Simulation summary

We ran r²SCAN on a Ga atom (bonded to 4 O; 3.42 Å from the defect) at interstitial H (charge -1; as a hydroxyl; nearest metals Zn at 2.4 Å, Zn at 2.4 Å, Zn at 2.6 Å, Zn at 2.7 Å and Zn at 3.2 Å) in non-crystalline Ga-Zn oxide of metal composition Ga:Zn = 1:1 (remark: not checked against measurements; a learned potential made the glass; metals trap two of the electrons; includes a lasting rearrangement of the glass; without the cell's charged background, about 0.2 eV higher per unit of positive charge; with the core hole its sign may differ) and found that its initial-state Ga 1s binding-energy shift (relative to its element's mean in the defect-free film) is -0.24 eV and its initial-state Ga 1s binding-energy shift (relative to the same atom without the defect) is 0.07 eV.
When a Ga atom (with a share of the trapped electrons; neighbours O at 1.83, 1.88 and 1.97 Å; nearest metal Ga at 2.42 Å; 1.53 Å from the defect) at an O vacancy (charge 0; the missing O was bonded to 2 Ga and 1 Zn; nearest metals Ga at 1.3 Å, Ga at 1.5 Å, Zn at 2.6 Å, Zn at 3.1 Å and Zn at 3.1 Å) in amorphous Ga-Zn oxide (Ga:Zn = 1:5) is calculated with r²SCAN (remark: not checked against measurements; a learned potential made the glass; with the core hole its sign may differ), the initial-state Ga 1s binding-energy shift (relative to its element's mean in the defect-free film) is -0.07 eV and the initial-state Ga 1s binding-energy shift (relative to the same atom without the defect) is 0.15 eV.
We ran r²SCAN on a Ga atom (bonded to 4 O; 2.35 Å from the defect) at an O vacancy (charge 0; the missing O was bonded to 3 Ga; nearest metals Ga at 1.4 Å, Ga at 1.9 Å, Ga at 2.3 Å, In at 3.4 Å and Ga at 3.7 Å) in non-crystalline In-Ga oxide of metal composition In:Ga = 1:1 (remark: not checked against measurements; a learned potential made the glass; with the core hole its sign may differ) and found that its initial-state Ga 1s binding-energy shift (relative to its element's mean in the defect-free film) is -0.48 eV and its initial-state Ga 1s binding-energy shift (relative to the same atom without the defect) is -0.47 eV.
We ran r²SCAN on a Ga atom (bonded to 4 O; 3.85 Å from the defect) at an O vacancy (charge +2; the missing O was bonded to 3 Ga; nearest metals Ga at 1.9 Å, Ga at 2.4 Å, Ga at 2.7 Å, Ga at 3.0 Å and Ga at 3.2 Å) in Ga<sub>2</sub>O<sub>3</sub> (amorphous) (remark: not checked against measurements; a learned potential made the glass; without the cell's charged background, about 0.2 eV higher per unit of positive charge; with the core hole its sign may differ) and found that its initial-state Ga 1s binding-energy shift (relative to its element's mean in the defect-free film) is 0.47 eV and its initial-state Ga 1s binding-energy shift (relative to the same atom without the defect) is 0.01 eV.
We ran r²SCAN on a Ga atom (with a share of the trapped electrons; neighbours O at 1.85, 1.88 and 1.89 Å; nearest metal Zn at 2.45 Å; 4.6 Å from the defect) at interstitial H (charge -1; as a hydroxyl; nearest metals Zn at 2.6 Å, Zn at 2.7 Å, In at 3.0 Å, Ga at 3.5 Å and In at 3.8 Å) in amorphous InGaZnO4 of low density (4.75 g/cm³) (remark: not checked against measurements; a learned potential made the glass; the structure isn't a minimum in HSE06; metals trap two of the electrons, and in HSE06 such forms are almost never as stable as charge +1; includes a lasting rearrangement of the glass; without the cell's charged background, about 0.2 eV higher per unit of positive charge; with the core hole its sign may differ) and found that its initial-state Ga 1s binding-energy shift (relative to its element's mean in the defect-free film) is -0.41 eV and its initial-state Ga 1s binding-energy shift (relative to the same atom without the defect) is -0.17 eV.
We ran r²SCAN on a Ga atom (bonded to 4 O; 3.77 Å from the defect) at interstitial H (charge +1; as a hydroxyl; nearest metals Ga at 2.3 Å, Ga at 2.5 Å, In at 2.5 Å, Ga at 2.6 Å and Ga at 3.0 Å) in non-crystalline In-Ga oxide of metal composition In:Ga = 1:5 (remark: not checked against measurements; a learned potential made the glass; without the cell's charged background, about 0.2 eV higher per unit of positive charge; with the core hole its sign may differ) and found that its initial-state Ga 1s binding-energy shift (relative to its element's mean in the defect-free film) is 0.11 eV and its initial-state Ga 1s binding-energy shift (relative to the same atom without the defect) is -0.05 eV.
When a Ga atom (neighbours O at 1.83, 1.84 and 1.85 Å; H at 1.62 Å; nearest metal Ga at 3.19 Å; 1.62 Å from the defect) at an O vacancy holding one H (charge +1; as H on metal; the missing O was bonded to 2 In and 2 Ga; nearest metals Ga at 1.9 Å, In at 2.3 Å, Ga at 2.5 Å, In at 2.8 Å and Ga at 3.6 Å) in non-crystalline In–Ga–Zn oxide with [In]:[Ga]:[Zn] = 2:3:1 is calculated with r²SCAN (remark: not checked against measurements; a learned potential made the glass; without the cell's charged background, about 0.2 eV higher per unit of positive charge; with the core hole its sign may differ), the initial-state Ga 1s binding-energy shift (relative to its element's mean in the defect-free film) is -0.08 eV and the initial-state Ga 1s binding-energy shift (relative to the same atom without the defect) is 0.12 eV.
We ran r²SCAN on a Ga atom (bonded to 5 O; 3.35 Å from the defect) at interstitial H (charge -1; as H on metal; nearest metals Ga at 1.6 Å, Zn at 1.8 Å, Ga at 3.0 Å, Ga at 3.1 Å and Ga at 3.2 Å) in non-crystalline Ga-Zn oxide of metal composition Ga:Zn = 2:1 (remark: not checked against measurements; a learned potential made the glass; usually not the lowest form at this charge; includes a lasting rearrangement of the glass; without the cell's charged background, about 0.2 eV higher per unit of positive charge; with the core hole its sign may differ) and found that its initial-state Ga 1s binding-energy shift (relative to its element's mean in the defect-free film) is -0.35 eV and its initial-state Ga 1s binding-energy shift (relative to the same atom without the defect) is 0.01 eV.
We ran r²SCAN on a Ga atom (bonded to 5 O; 3.79 Å from the defect) at an O vacancy (charge 0; the missing O was bonded to 4 In; nearest metals In at 1.8 Å, In at 1.9 Å, In at 2.4 Å, In at 2.5 Å and Ga at 3.5 Å) in amorphous In-Ga oxide (In:Ga = 2:1) (remark: not checked against measurements; a learned potential made the glass; with the core hole its sign may differ) and found that its initial-state Ga 1s binding-energy shift (relative to its element's mean in the defect-free film) is 0.05 eV and its initial-state Ga 1s binding-energy shift (relative to the same atom without the defect) is 0.13 eV.
We ran r²SCAN on a Ga atom (bonded to 4 O; 3.04 Å from the defect) at interstitial H (charge -1; as a hydroxyl; nearest metals Ga at 2.4 Å, Ga at 2.5 Å, Ga at 2.6 Å, Ga at 3.0 Å and In at 3.1 Å) in non-crystalline In–Ga–Zn oxide with [In]:[Ga]:[Zn] = 1:4:1 (remark: not checked against measurements; a learned potential made the glass; metals trap two of the electrons, and in HSE06 such forms are almost never as stable as charge +1; without the cell's charged background, about 0.2 eV higher per unit of positive charge; with the core hole its sign may differ) and found that its initial-state Ga 1s binding-energy shift (relative to its element's mean in the defect-free film) is 0.30 eV and its initial-state Ga 1s binding-energy shift (relative to the same atom without the defect) is 0.24 eV.
We ran r²SCAN on a Ga atom (bonded to 4 O; 3.07 Å from the defect) at interstitial H (charge +1; as a hydroxyl; nearest metals Ga at 2.3 Å, Ga at 2.4 Å, Ga at 2.7 Å, Ga at 2.9 Å and Ga at 3.1 Å) in amorphous Ga-Zn oxide (Ga:Zn = 5:1) (remark: not checked against measurements; a learned potential made the glass; without the cell's charged background, about 0.2 eV higher per unit of positive charge; with the core hole its sign may differ) and found that its initial-state Ga 1s binding-energy shift (relative to its element's mean in the defect-free film) is -0.03 eV and its initial-state Ga 1s binding-energy shift (relative to the same atom without the defect) is -0.04 eV.
When a Ga atom (bonded to 4 O; 3.16 Å from the defect) at an O vacancy holding two H (charge +2; as one H on metal and a hydroxyl; the missing O was bonded to 2 Ga and 1 Zn; nearest metals Ga at 1.6 Å, Zn at 2.7 Å, Ga at 2.8 Å, Ga at 2.8 Å and Ga at 3.1 Å) in non-crystalline In–Ga–Zn oxide with [In]:[Ga]:[Zn] = 1:2:1 is calculated with r²SCAN (remark: not checked against measurements; a learned potential made the glass; without the cell's charged background, about 0.2 eV higher per unit of positive charge; with the core hole its sign may differ), the initial-state Ga 1s binding-energy shift (relative to its element's mean in the defect-free film) is 0.39 eV and the initial-state Ga 1s binding-energy shift (relative to the same atom without the defect) is 0.20 eV.